Computed values

At the rev-vdW-DF2 level, a single Ir adatom on clean α-Al2O3(0001) (remark: the same calculation in r2SCAN+rVV10 missed its lab check on metal adatoms) shows an adsorption energy from the free atom (negative if bound) of -2.342 eV.

At the r²SCAN+rVV10 level, a Ru adatom on W(100) (remark: this method missed its lab check on metal adatoms; the program warned about an electronic state; the slab's magnetism may be an artefact) shows an adsorption energy from the free atom (negative if bound) of -6.965 eV.

At the RPBE level, a single Mo adatom on Mo(110) with Si in a quarter of its top layer (remark: the same calculation in r2SCAN+rVV10 missed its lab check on metal adatoms; the added element's arrangement is assumed) shows an adsorption energy from the free atom (negative if bound) of -4.319 eV.

At the RPBE level, a single Cu atom adsorbed on a pseudomorphic Rh bilayer on Ru(0001) (remark: the same calculation in r2SCAN+rVV10 missed its lab check on metal adatoms; the program warned about an electronic state; the added element's arrangement is assumed) shows an adsorption energy from the free atom (negative if bound) of -2.629 eV.

At the rev-vdW-DF2 level, a Ru adatom on bare NiAl(110) (remark: the same calculation in r2SCAN+rVV10 missed its lab check on metal adatoms) shows an adsorption energy from the free atom (negative if bound) of -4.798 eV.

According to r²SCAN+rVV10, Mo/Cu(100) (single Mo adatom, 0.25 ML N) (remark: this method missed its lab check on metal adatoms; the adatom is metastable, as it's lower once it enters or rearranges the surface; the added element's arrangement is assumed) has an adsorption energy from the free atom (negative if bound) of -4.739 eV.

According to r²SCAN+rVV10, a single Rh adatom on a pseudomorphic Ir overlayer two atomic layers thick on Rh(111) (remark: this method missed its lab check on metal adatoms; the program warned about an electronic state; the slab's magnetism may be an artefact; the added element's arrangement is assumed) has an adsorption energy from the free atom (negative if bound) of -4.549 eV.

At the RPBE level, a single Ti adatom on two layers of pseudomorphic Ti on Ta(110) (remark: the same calculation in r2SCAN+rVV10 missed its lab check on metal adatoms; the added element's arrangement is assumed) shows an adsorption energy from the free atom (negative if bound) of -3.875 eV.

According to RPBE, a single Cu adatom on Co(0001) with Pd in a quarter of its top layer (remark: the same calculation in r2SCAN+rVV10 missed its lab check on metal adatoms; the added element's arrangement is assumed) has an adsorption energy from the free atom (negative if bound) of -2.581 eV.

At the RPBE level, a single Bi adatom on Ir(111) (remark: the same calculation in r2SCAN+rVV10 missed its lab check on metal adatoms) shows an adsorption energy from the free atom (negative if bound) of -3.646 eV.

At the HSE06+D3(BJ)//r²SCAN+rVV10 level, an isolated Sb adatom on single-layer MoS2 (remark: not checked against measurements) shows an adsorption energy from the free atom (negative if bound) of -0.486 eV.

At the r²SCAN+rVV10 level, a single H adatom on bare Ti-terminated TiN(111) (remark: not checked against measurements; the program warned about an electronic state; the slab's magnetism may be an artefact) shows an adsorption energy from the free atom (negative if bound) of -3.714 eV.

According to r²SCAN+rVV10, a single C_ad on clean W2N(001) (β-Mo2N type, tetragonal) (remark: not checked against measurements; the adatom is metastable, as it's lower once it enters or rearranges the surface; the slab's magnetism may be an artefact; the surface is metastable, as it has a lower form) has an adsorption energy from the free atom (negative if bound) of -7.879 eV.

According to r²SCAN+rVV10, a single Ru adatom on F-terminated Si(111) (one F per surface Si atom) (remark: this method missed its lab check on metal adatoms; it lies within the top layers, so is no ordinary adatom; may depend on the cell and k-mesh; an idealized termination) has an adsorption energy from the free atom (negative if bound) of -4.575 eV.

At the RPBE level, one W adatom on pristine θ-TaN(0001) with Ta termination (remark: the same calculation in r2SCAN+rVV10 missed its lab check on metal adatoms) shows an adsorption energy from the free atom (negative if bound) of -5.991 eV.